bare molybdenum(110), reaction GaCl3 → GaCl2* + Cl* at a full inhibitor layer of aniline (bound by aniline → C6H6N* + ½ H2; 2.6 per nm²), supercell area 1.54 nm², p_gas = 10 Pa; transition-state theory on optB88-vdW//r²SCAN+rVV10 (remark: not checked against measurements; from a constrained structure, not a true saddle; the inhibitors move aside, over an unknown barrier; the product can fall back, so it assumes a further step that takes 1 s; with estimated vibrations); log10 of the net rate per site in s⁻¹ at 150 °C, ignoring competing reactions -2.5; log10 of the net rate per site in s⁻¹ at 250 °C, ignoring competing reactions -2.2; log10 of the net rate per site in s⁻¹ at 350 °C, ignoring competing reactions -3.7
the gas-phase dissociative ionization e⁻ + MoOCl(NMe2) → MoCl(NMe2) + O⁺ + 2 e⁻; B2GP-PLYP-D3(BJ)//ωB97X-D3(BJ) (remark: not checked against measurements; a ground state's spin is unsure); Eth (thermochemical, 0 K) 20.39 eV
reaction Ir(cod)* + O* → Ir* + cyclo[CH(O)CH2CH2CHCHCH2CH2CH]* on Ir(111), cod: 1,5-cyclooctadiene; harmonic transition-state theory on optB88-vdW//rev-vdW-DF2 (remark: the same calculation in rev-vdW-DF2 missed its lab check on barriers; only an estimate, as no saddle converged); 200 °C forward rate constant per site at unit coverages, log10(k/s⁻¹) -19.5; 300 °C forward rate constant per site at unit coverages, log10(k/s⁻¹) -13.9; 400 °C forward rate constant per site at unit coverages, log10(k/s⁻¹) -10.0; common logarithm of the rate constant of the back reaction in s⁻¹ per site, at 300 °C and unit coverages 2.0
Ge(OEt)4 adsorbed on hydroxylated α-Al2O3(0001), with 15.3 bridging OH per nm², molecularly adsorbed at 0.73 per nm²; r²SCAN+rVV10; Q_Bader(adsorbate), net 0.01 e; adsorption-induced vacuum level shift -0.41 eV
AlN, Hg substituting for Al (Hg_{Al}), N↑ − N↓ equivalent to 1 μB at q = 0 and 0 μB at q = -1; DFT-r2SCAN (remark: such energies were too low in their lab check); Eem^vert (e⁻ capture, initial q = 0) 3.54 eV; vertical absorption energy for exciting an electron from the defect at charge -1 to the conduction band 4.53 eV; vertical transition energy for radiative hole capture, initial charge state -1 0.37 eV; E_opt (vertical), hole photoionization to the valence band from charge 0 1.36 eV
SiF4 adsorbed on α-cristobalite SiO2(101) with 4.9 Si-CH3 per nm², coverage 0.61 per nm², intact; r²SCAN+rVV10; Q_Bader(adsorbate), net -0.02 e; adsorption-induced vacuum level shift 0.06 eV
C guest atom in an interstitial hole of the asymmetric 70° (10 -6 -4 1)/(8 -6 -2 -9) grain boundary of A3 (hcp) Ru, site 79 of 94, sorted from most to least stable with an ML potential, 0.99 solute atoms nm⁻²; RPBE (remark: not checked against measurements); segregation energy E_seg, referenced to the lowest-energy site in bulk Ru (negative means segregation is favorable) 0.08 eV
hydrogen-covered silicon (001)-2×1 surface with its in-plane lattice parameter changed by −1.5%, reaction Si3H8(g) + H* → SiH3* + Si2H6(g) (exchange with a surface group; the molecule's Si atom gives one of its own H atoms to the leaving group, and takes the surface's) at a surface Si atom, 2.29 nm² supercell; transition-state theory on ωB97M-V//r²SCAN+rVV10 with a CCSD(T) cluster correction (remark: not checked against measurements; a higher saddle may lie on the way); log10 of the rate constant in s⁻¹ from the adsorbed state at 800 °C 3.1; log10 of the rate constant in s⁻¹ from the adsorbed state at 1000 °C 4.7
InAs in No. 216, interstitial sodium at an intrinsic stacking fault on the (111) plane, defect charge of +1; r²SCAN (VASP); net atomic charge of Na from Bader analysis, lowest-energy site in the fault 0.8 e; minimum Na–As separation for the most stable site within the fault 2.883 Å; QTAIM charge of Na at a site remote from the fault 0.8 e; shortest Na–As bond length far from the fault 2.720 Å
AlAs, interstitial Mg atom (Mg_{i}), q = +2, without phonon-carrier scattering; PBEsol (partly with r²SCAN force constants) + T-matrix and Boltzmann transport (remark: the same calculation in r2SCAN missed its lab check on dopants that give free carriers; the defect's scattering is probably a little low); phononic thermal conductivity at 300 K with 1 × 10¹⁷ defects per cubic centimeter 70.5 W m-1 K-1; phonon heat conductivity for 1 × 10¹⁸ defects per cubic centimetre at 300 K 69.7 W m-1 K-1; κL at 300 K with 1 × 10¹⁹ defects/cm³ 63.8 W m-1 K-1; lattice thermal conductivity at 300 K for a defect concentration of 1 × 10²⁰ cm⁻³ 42.2 W m-1 K-1; phonon heat conductivity for 1 × 10²¹ defects per cubic centimeter at 300 K 19.3 W m-1 K-1
scandium and niobium co-doped tetragonal-phase ZrO2 (P42/nmc), at 3.12% and 3.12% of cation sites, respectively, unstressed, disorder represented by a single Zr30ScNbO64 quasirandom cell; HSE06 on r²SCAN+rVV10 geometries (remark: not checked against measurements); theoretical Eg (counting any defect levels) 5.0 eV
Hf0.5Zr0.5O2 (Pca2₁) doped with Ce at 6.25% of the cation sublattice, in-plane lattice fixed to the polar phase's (001) plane at +2% biaxial strain, most stable orientation of this phase, one Hf15Zr15Ce2O64 special quasirandom structure; r²SCAN+rVV10; ECN(O) 3.3; mean bond length at O sites 2.154 Å
zinc-blende SiC, Zn substituting for C (Zn_{C}), charge state +4, Zn relaxed off-center, resembling an interstitial–vacancy pair; DFT-r2SCAN; Zn off-site displacement Δr 1.29 Å
CoSi2(111) without adsorbates, its outer trilayer consisting of one Co plane between two Si planes, C atom (bonded to 2 H, N and C; one of 2 alike) of intact adsorbed SiH3(NEt2), at a coverage of 0.91/nm²; r²SCAN on r²SCAN+rVV10 geometries (remark: at best metastable, as a reacted form is lower); ground-state q_Bader(C) 0.25 e; QTAIM charge of C in the presence of the core hole, including the hole's charge -0.79 e; screening electrons gained by the adsorbate with the core hole (Bader count, which overstates charge transfer) 0.35; peak-to-peak variation of the initial-state carbon 1s shift among like atoms 0.06 eV
one Zn atom on free-standing monolayer 1H-MoS2 with a 21.8° tilt boundary of pentagons and heptagons, with Mo-Mo bonds; rev-vdW-DF2 on r²SCAN+rVV10 geometries (remark: the same calculation in r2SCAN+rVV10 missed its lab check); binding energy at the most stable site, relative to the free atom (positive = bound) 0.88 eV; penetration transition-state energy vs. free atom -0.10 eV; energy at the most stable site relative to an adatom on the pristine sheet -0.73 eV; transition-state energy for passing through the sheet, relative to an adatom on the pristine sheet 0.05 eV
fluorine-terminated (110) face of rutile TiO2 with 5.2 bridging and 5.2 singly coordinated F per nm², etch step *TiF + *O + HF(g) + HF(g) → *TiF-F + *O-H + HF(g) (HF splitting its H-F bond over TiF and O, with a second HF as the proton's relay), 1.15 nm² supercell; RPBE//r²SCAN+rVV10 (remark: not checked against measurements; a better way to the gas may need less; sensitive to the slab's thickness; the surface is metastable, as it has a lower form); energy to desorb the gaseous product 0.01 eV